Computed values

formula & case & method & remark & harmonic wavenumber of the band's lowest mode [cm-1] & harmonic wavenumber of the band's highest mode [cm-1] \\
\hline
α-cristobalite SiO2(101) slab bearing 4.9 single silanols (≡Si-OH) per square nanometer of surface & band of the symmetric C-H stretch of CH3 bonded to C (2 modes per cell) at the reacting site after the step O-SiMe3* + AlMe2(OiPr) → O-AlMe(OiPr)* + SiMe4 (earlier: SiMe3(NMe2) binds at O-H and loses NMe2 as HNMe2), 1.6 nm² surface cell & r2SCAN+rVV10 & such values missed their lab check in r2SCAN+rVV10; the product may have lower forms & 3012 & 3017 \\